First-principles data

[r2SCAN] SiO₂ [P4₂/mnm, No. 136], rutile type, tensile loading in the [110] direction, transverse and shear stresses relaxed: Young's modulus E in the linear elastic regime = 592 GPa